We ran DFT-r2SCAN on the Gd-Ir-Bi compound GdIrBi (Pnma) and found that its atomic volume is 23 A^3/atom. We ran DFT-PBE on barium iron nickel arsenide (BaFeNiAs2) (P4/nmm) and found that its atomic volume is 20 A^3/atom. When titanium tin nitride (Ti2SnN) (P63/mmc) is calculated with DFT-r2SCAN, the atomic volume is 14 A^3/atom. When Cu2ZnTe3 (Imm2) is calculated with r²SCAN+rVV10, the atomic volume is 26 A^3/atom. When Cu3GeO5 (P-1) is calculated with DFT-r2SCAN, the atomic volume is 10 A^3/atom. When lead nickel oxide (PbNiO3) (Pnma) is calculated with PBE+U, the atomic volume is 12 A^3/atom. We ran DFT-r2SCAN on lithium osmium oxide (Li3OsO4) (P2/c) and found that its atomic volume is 9 A^3/atom. We ran r²SCAN+U on NiOsO3(OH) (Pc) and found that its atomic volume is 9 A^3/atom. When erbium tungsten boride (ErW2B2) (C2/c) is calculated with DFT-PBE, the atomic volume is 15 A^3/atom. We ran DFT-r2SCAN on K3MnCrO8 (R3m) and found that its atomic volume is 16 A^3/atom. When the Lu-Ni-Pb compound LuNiPb (Pnma) is calculated with DFT-r2SCAN, the atomic volume is 20 A^3/atom. When barium lead titanium oxide (Ba2PbTiO6) (Fm-3m) is calculated with DFT-PBE, the atomic volume is 15 A^3/atom. When (NH4P)(PNH2F2) (Pc) is calculated with r²SCAN+D4, the atomic volume is 11 A^3/atom. When the La-Y-Al compound LaYAl2 (P21/m) is calculated with DFT-r2SCAN, the atomic volume is 28 A^3/atom. When the Au-Be-Al compound Au2BeAl (P21) is calculated with DFT-PBE, the atomic volume is 15 A^3/atom. When Sc2Zr3AgSb3 (P63/mcm) is calculated with DFT-PBE, the atomic volume is 22 A^3/atom.